SevenNet-l3i5 (machine-learned potential) gives the TiIrO₄ (1 0 0) surface [I-4m2, no. 119] (5.8 Å slab) a γ_surf of 0.67 J m⁻². DFT (PBEsol) predicts that the (010) surface of PdNiSi2 [Pmmn] (6.6 Å film) has a γ_surf of 1.55 J m⁻². DFT (PBE) gives the VNbS₄ (0 1 0) surface [Cmmm, no. 65] (16.6 Å slab) (remark: doubtful: it includes the strain energy of another functional's geometry) a γ_surf of 0.18 J m⁻². MACE-MPA-0 (machine-learned potential) predicts that the zinc-blende aluminium nitride (1 1 0) surface (6.2 Å slab) has a γ_surf of 2.16 J m⁻². DFT (PBEsol) predicts that the hcp rhenium (11-20) surface [P6₃/mmc, no. 194] (12.4 Å slab) has a γ_surf of 3.49 J m⁻². LDA (VWN) predicts that the (11-20) surface plane of tantalum(III) nitride (TaN) [P-6m2, no. 187] (5.8 Å slab) (remark: doubtful: it includes the strain energy of another functional's geometry) has a γ_surf of 3.58 J m⁻². PET-OMat-S (machine-learned potential) gives the (010) surface of Pt2GeSi [P21/m] (7.3 Å film) a γ_surf of 1.15 J m⁻². DFT (r2SCAN) predicts that the c-boron monophosphide (1 1 0) surface (11.2 Å slab) (remark: doubtful: it includes the strain energy of another functional's geometry) has a γ_surf of 2.11 J m⁻². SevenNet-l3i5 (machine-learned potential) gives the (0 0 1) surface plane of hafnium(IV) oxide (HfO₂) [Pbca, no. 61] (5.0 Å slab) a γ_surf of 1.46 J m⁻². DFT (PBEsol) predicts that the Cu₂InAlO₄ (10-10) surface [P-3m1, no. 164] (13.3 Å slab) has a γ_surf of 0.48 J m⁻². PET-OMat-S (machine-learned potential) predicts that the (010) surface of TiVO4 [Cmmm] (6.6 Å film) has a γ_surf of 0.36 J m⁻². DFT-LDA gives the InGaS₃ (0 0 1) surface [C2/m, no. 12] (7.0 Å slab) (remark: doubtful: it includes the strain energy of another functional's geometry) a γ_surf of 0.65 J m⁻². DFT (PBEsol) predicts that the CoAg (11-20) surface [P-6m2, no. 187] (8.0 Å slab) has a γ_surf of 1.22 J m⁻². PET-OMat-S (machine-learned potential) predicts that the (11-20) surface of Ga3Al2As5 [R3m] (6.0 Å film) has a γ_surf of 0.65 J m⁻². DFT (PBE) predicts that the (110) surface of zinc-blende AlAs [F-43m] (22.3 Å film) has a γ_surf of 0.71 J m⁻². DFT (PBEsol) predicts that the GaInO₃ (0001) surface [R-3, no. 148] (18.8 Å slab) has a γ_surf of 1.18 J m⁻². DFT (PBEsol) predicts that the Ga₂AsCl (1 0 0) surface [Pmn2₁, no. 31] (7.9 Å slab) (remark: doubtful: the cells may differ in a second way, such as a distortion that only some of them made, so their differences needn't come from the stated change) has a γ_surf of 0.21 J m⁻². DFT (PBE) predicts that the (1 0 0) surface plane of lithium iron arsenide (LiFeAs) [P4/nmm, no. 129] (7.6 Å slab) has a γ_surf of 1.11 J m⁻². DFT (PBE) predicts that the ordered Sc₀.₈Ga₀.₂N (1 1 0) surface [C2/m, no. 12] (5.9 Å slab) (remark: doubtful: it includes the strain energy of another functional's geometry) has a γ_surf of 2.48 J m⁻². r2SCAN+rVV10 gives the (100) surface of B19 MoIr [Pmma] (13.4 Å film) (remark: doubtful: it includes the strain energy of another functional's geometry) a γ_surf of 3.00 J m⁻². RPBE gives the (11-20) surface of InAlO3 [R3c] (10.4 Å film) (remark: doubtful: it includes the strain energy of another functional's geometry) a γ_surf of 0.94 J m⁻². DFT (PBE) predicts that the h-tungstia (11-20) surface [P6/mmm, no. 191] (8.6 Å slab) (remark: doubtful: it includes the strain energy of another functional's geometry) has a γ_surf of 1.31 J m⁻². DFT (PBE) gives the CuPt-ordered GaP₀.₅As₀.₅ (11-20) surface [R3m, no. 160] (8.0 Å slab) a γ_surf of 0.62 J m⁻². WC predicts that the (0001) surface of rhombohedral Sb [R-3m] (18.4 Å film) (remark: doubtful: it includes the strain energy of another functional's geometry) has a γ_surf of 0.27 J m⁻².